Computed values

Calculations on an N atom (in C6H19HfN4; bonded to 2 H and N; accepting an H bond from N) of the adsorbed product of the step N-Hf(NEtMe)3* + N2H4 → N-Hf(NEtMe)2(NHNH2)* + HNEtMe (earlier: Hf(NEtMe)4 binds at N-H and loses NEtMe as HNEtMe) on (0001) surface of β-Si3N4 with NH2 and NH coverages of 6.0 and 6.0 nm⁻² (areal coverage of 0.67 per square nanometer) with HSE06 ΔSCF on r2SCAN+rVV10 geometries (remark: its lab check passed, but had no case like this; the product may have lower forms) yield a core-level N 1s binding energy (from the vacuum level of the adsorbate-free surface, calibrated to one measured line) of 403.87 eV and a core-level N 1s binding-energy shift (relative to the substrate's own line) of 3.43 eV.

Calculations on Si on Al's site in α-Al2O3 (R-3c) (charge -1, atom: O with 1 Si at 1.72 Å and 3 Al at 1.94 to 2.06 Å, 1.7 Å from the defect) with r2SCAN meta-GGA yield a Bader charge of O (ground state) of -1.69 e and a change in the Bader charge of O (from the perfect crystal) of -0.02 e.

Calculations on B4 AlN with 2.08% cation deficiency and 2.08% nitrogen deficiency in the form of charge-compensating vacancies (stress-free Al47N47 supercell, lowest-barrier unconstrained polarization reversal pathway found in 48 f.u.) with HSE06 on r2SCAN+rVV10 geometries (remark: not checked against measurements) yield a switching barrier of 72.5 meV per formula unit.

Calculations on electron-impact ion-pair formation from gas-phase SeO2Br2 giving SeOBr2⁺ and O⁻ with CCSD(T)//ωB97X-D3(BJ) (remark: not checked against measurements) yield a thermochemical threshold energy at 0 K of 11.40 eV.

With r2SCAN ΔSCF on r2SCAN+rVV10 geometries, we obtain for an O atom (in C9H17HfN2O3; bonded to O and C; one of 2 alike) of the adsorbed product of the step O-Hf(C5H5)(NMe2)2* + O3 → O-Hf(NMe2)2(C5H5O3)* (earlier: HfCp(NMe2)3 binds at O-H and loses NMe2 as HNMe2) on hydroxyl-covered monoclinic HfO2(-111) with OH densities of 2.3 nm⁻² (terminal) and 2.3 nm⁻² (bridging) (areal coverage of 0.76 per square nanometer) (remark: not checked against measurements; the product may have lower forms) an initial-state part of the O 1s shift (relative to O bonded to O in gaseous O3) of -1.34 eV.

Calculations on HCOOH on 2×1-reconstructed Si0.5Ge0.5(100) with both atoms of each dimer capped by one Cl (non-dissociative adsorption, θ = 0.82 nm⁻²) with r2SCAN+rVV10 (remark: one random arrangement of the alloy) yield a net Bader charge on the adsorbate of -0.03 e and a vacuum level shift on adsorption of -0.34 eV.

With r2SCAN meta-GGA, we obtain for an N vacancy near the interface of Si3N4 on the polar faces of Al0.25Ga0.75N (4.0 Å into the amorphous Si3N4 from interface 2, the N face, (000-1), of Al0.25Ga0.75N against Si3N4, at a site bonded to 3 Si) (remark: one site in one model; not converged with the cell's size; the same calculation in HSE06 missed its lab check) a transition level above valence band of Al0.25Ga0.75N (+3/+1) of 1.41 eV.

Calculations on the reaction Mo(OH)Cl4* → MoCl4* + OH* on Si-terminated tetragonal MoSi2(112) with optB88-vdW//rev-vdW-DF2 (remark: the same calculation in rev-vdW-DF2 missed its lab check; no saddle was found on the path; further bonds break past the saddle) yield an energy of the proposed path's top above the adsorbed reactant of 0.00 eV.

With r2SCAN ΔSCF on r2SCAN+rVV10 geometries, we obtain for a C atom (in C12H30HfN3; bonded to 3 H and C; one of 6 alike) of the adsorbed product of the step Si-H* + Hf(NEt2)4 → Si-Hf(NEt2)3* + HNEt2 on Si(100)-(2×1), with one H on each dimer atom (coverage 0.85 per nm²) (remark: not checked against measurements; the product may have lower forms) a core-level C 1s binding-energy shift (relative to C bonded to 3 H and C in gaseous Hf(NEt2)4) of -0.09 eV, an initial-state part of the C 1s shift (relative to C bonded to 3 H and C in gaseous Hf(NEt2)4) of 0.88 eV and a final-state (screening) part of the C 1s shift (relative to C bonded to 3 H and C in gaseous Hf(NEt2)4) of -0.97 eV.

With scalar-relativistic MP2, we obtain for a pair of neutral Cu and W atoms in vacuum (lowest state found, referenced to the free atoms) (remark: not checked against measurements; lacks spin-orbit coupling, which matters here) an interaction energy (1.1 Å apart) of 87.71 eV, an interaction energy (1.2 Å apart) of 53.25 eV, an interaction energy (1.3 Å apart) of 32.36 eV, an interaction energy (1.4 Å apart) of 19.68 eV, an interaction energy (1.5 Å apart) of 11.82 eV and an interaction energy (1.6 Å apart) of 6.784 eV.

With optB88-vdW//rev-vdW-DF2, we obtain for SiCl2F2 adsorbed on Ni/Si-terminated NiSi(111) (remark: the same calculation in rev-vdW-DF2 missed its lab check on binding energies) a harmonic free energy of adsorption at 10 Pa (200 °C) of 0.77 eV, a harmonic free energy of adsorption at 10 Pa (300 °C) of 1.00 eV and a harmonic free energy of adsorption at 10 Pa (400 °C) of 1.23 eV.

Calculations on a surface Rh atom (bonded to 9 Rh, and to O of the adsorbate; 0.1 Å above the adsorbate-free surface's top heavy atom) beside intact adsorbed SO2 on bare Rh(111) (coverage 1.01 per nm²) with r2SCAN+rVV10 yield a shortest bond length Rh-Rh of 2.65 Å, a longest bond length Rh-Rh of 2.76 Å and a bond length Rh-O (to the adsorbate) of 2.14 Å.

Calculations on 3C-SiC (F-43m) with N on 0.926% of the C sites (4.5×10²⁰ cm⁻³) (periodic array of neutral dopants, at the undoped r2SCAN lattice, no spin-orbit coupling) with LAK on r2SCAN geometries (remark: not checked against measurements) yield a number of free electrons per dopant of 1.

With ωB97X-D3(BJ), we obtain for gaseous c-C4F7⁻ (singlet, anion of: heptafluorocyclobutyl radical) a least positive Hirshfeld charge on one F atom of -0.16 e, a most positive Hirshfeld charge on one F atom of -0.11 e, a least positive Hirshfeld charge on one C atom of -0.14 e and a most positive Hirshfeld charge on one C atom of 0.07 e.

Calculations on an O atom (bonded to 3 In and 1 Zn; 3.97 Å from the defect) at an O vacancy holding one H (charge -1; as H on metal; the missing O was bonded to 3 In and 1 Ga; nearest metals Ga at 2.0 Å, In at 2.3 Å, In at 2.3 Å, In at 2.8 Å and Zn at 3.5 Å) in amorphous In-Ga-Zn oxide (In:Ga:Zn = 3:2:1) with LAK on r2SCAN geometries (remark: such values missed their lab check; a learned potential made the glass; it may ionize in a larger cell; metals trap two of the electrons, and in HSE06 such forms are almost never as stable as charge +1; includes a lasting rearrangement of the glass) yield a quadrupole coupling C_Q of ¹⁷O of 3.20 MHz.

Calculations on an O atom (neighbours Zn at 1.83 Å (which has 4 O), Zn at 1.90 Å (4 O), Zn at 1.90 Å (4 O); 3.15 Å from the defect) at an O vacancy (charge 0; the missing O was bonded to 4 Zn; nearest metals Zn at 1.4 Å, Zn at 1.9 Å, Zn at 1.9 Å, Ga at 3.3 Å and Zn at 3.5 Å) in Ga-Zn-O in the amorphous phase (Ga:Zn at. ratio 1:5) with r2SCAN ΔSCF (remark: not checked against measurements; a learned potential made the glass) yield a core-level O 1s binding-energy shift (relative to its element's mean in the defect-free film) of -0.84 eV.

Calculations on Cr on Hf's site in free-standing monolayer 1T-HfSe2 with r2SCAN+rVV10 yield a most stable charge with Fermi level in mid gap of -1 e.

Calculations on Cr_{i} in wurtzite indium mononitride with r2SCAN meta-GGA yield a Bader charge of the Cr atom (defect charge +3) of 1.32 e.

Calculations on the gas-phase reaction Al(iPr-amd)(CH3)2 → Al(CH3)3 + CH3CH(CH3)NCNCH(CH3)CH3 (iPr-amd: N,N'-diisopropylacetamidinate) with rev-vdW-DF2//PBE0-D3(BJ) (remark: not checked against measurements) yield a reaction enthalpy at 298 K of 250.6 kJ/mol.

With r2SCAN meta-GGA, we obtain for an In atom (bonded to 6 O at 2.09 to 2.26 Å) in amorphous 1:1:2 indium-gallium-zinc oxide (no defects, quench #2) (remark: such values missed their lab check, which had only other elements; a learned potential made the glass; the sign means little, as η is near 1) a quadrupole coupling C_Q of ¹¹⁵In of -216 MHz and a field-gradient asymmetry η of 0.98.

With HSE06 on r2SCAN geometries, we obtain for an In atom (bonded to 6 O at 2.06 to 2.58 Å) in amorphous In-Ga-Zn oxide (In:Ga:Zn = 3:1:2) (defect-free, quenched sample 7) (remark: such values missed their lab check, which had only other elements; a learned potential made the glass; the sign means little, as η is near 1) a quadrupole coupling C_Q of ¹¹⁵In of 308 MHz.

With r2SCAN+rVV10//rev-vdW-DF2, we obtain for solid Sn(tBu)Cl3 (crystal of discrete molecules packed in P21/m, 2 f.u. in the primitive cell) (remark: the same calculation in rev-vdW-DF2 missed its lab check on differences between like compounds) a static sublimation energy (no vibrations) of 87.9 kJ/mol and a sublimation enthalpy at 298 K of 83.4 kJ/mol.

With r2SCAN-D4/SMD//B3LYP-D4 with no outer waters, we obtain for the aqueous conversion of [Ca(HO2)(H2O)6]⁺ (distorted dodecahedral, singlet, ligand bound by 1 O and 1 OH, protonated at coordinated O) to [Ca(HO2)(H2O)7]⁺ (square antiprismatic, singlet, ligand bound by 1 OH, protonated at coordinated O) (balanced by liquid water; ligand, in any protonation state: peroxide) (remark: not checked against measurements) a standard Gibbs energy change at 25 °C of 2.8 kJ/mol.

With HSE06 hybrid DFT, we obtain for Mn on Zr's site in monoclinic ZrO2 (P21/c) (with the pure elements as reservoirs) (remark: a hybrid suits this metal reservoir poorly; not checked against measurements) a formation energy with Fermi level at valence band top (charge -2) of 11.31 eV.

With LAK on r2SCAN geometries, we obtain for a Zn atom (bonded to 3 O and 1 H; to 4 O without the defect; 1.71 Å from the defect) at interstitial H (charge -1; as H on metal; nearest metals Zn at 1.6 Å, Zn at 1.7 Å, In at 3.3 Å, Zn at 3.4 Å and Zn at 3.4 Å) in a-InGaZnO4 at a low density of 5.24 g/cm³ (remark: such values missed their lab check; a learned potential made the glass; usually not the lowest form at this charge) a quadrupole coupling C_Q of ⁶⁷Zn of -14.5 MHz.

With ωB97M-V//ωB97X-D3(BJ), we obtain for the gas-phase dissociative electron attachment e⁻ + SnCl4(PMe3) → SnCl4⁻ + PMe3 (remark: not checked against measurements) a thermochemical threshold energy at 0 K of -1.57 eV.

Calculations on a Ga atom (bonded to 4 O at 1.82 to 1.89 Å) in amorphous 4:2:3 indium-gallium-zinc oxide (no defects, quench #4) with r2SCAN with semicore states (remark: such values missed their lab check; a learned potential made the glass) yield a quadrupole coupling C_Q of ⁷¹Ga of 10.9 MHz.

Calculations on the elementary step Ti(C2H5)Cl3* + * → Ti(C2H4)Cl3* + H* on Al3Ti(110) with Al termination with rev-vdW-DF2 (remark: the program warned about an electronic state; further bonds break past the saddle) yield a C-H distance in the transition state (breaking bond) of 1.57 Å, a magnitude of the transition state's imaginary frequency (rigid slab) of 528 cm-1, a net Bader charge on the adsorbate in the transition state of -1.51 e and a zero-point correction to the forward barrier of -0.12 eV.

Calculations on the gas-phase dissociative electron attachment e⁻ + GeEt3Cl → GeEt3⁻ + Cl with r2SCAN-D4//ωB97X-D3(BJ) (remark: not checked against measurements) yield a thermochemical threshold energy at 0 K of 3.23 eV.

Calculations on near-interface oxygen vacancy in a-ZrO2/a-SiO2 (a-ZrO2 side, 0.3 Å from interface 1, local coordination 1 Si + 1 Zr) with TASK (remark: one site in one model; a metastable level in HSE06; the same calculation in HSE06 missed its lab check) yield a transition level above valence band of amorphous ZrO2 (+1/0) of 2.06 eV.

Calculations on the Ti vacancy on FeB-structured TiSi(110) with Si termination (surface atoms displaced to the lowest-energy structure found in the as-cut cell) with RPBE (remark: not checked against measurements; uses lower magnetic states in which it wasn't relaxed; this form of the face wouldn't be stable in equilibrium) yield an effective formation energy (against the bulk, stoichiometric crystal at 300 °C) of 0.71 eV.

Calculations on B_{Si} in sinoite (disilicon dinitride oxide) (ground-state structure at each charge state q) with r2SCAN meta-GGA (remark: the supercell may bias an open shell's anisotropy; not checked against measurements) yield a lowest principal value of the elastic dipole (positive if it expands the crystal) (charge +1, Fermi level at the valence band top) of -12.8 eV, a middle principal value of the elastic dipole (positive if it expands the crystal) (charge +1, Fermi level at the valence band top) of -9.6 eV and a highest principal value of the elastic dipole (positive if it expands the crystal) (charge +1, Fermi level at the valence band top) of -6.5 eV.